Simulation summary

[rev-vdW-DF2] adsorbed NO on Si-terminated IrSi(011), with lattice axes ordered b < a < c, 1.57 nm² cell (remark: lies above a mixture of thinner and denser layers in rev-vdW-DF2): electron work function at a surface coverage of 5.1 nm⁻² = 6.25 eV, Bader net charge per adsorbed species (mean) at 5.1/nm² = -1.76 e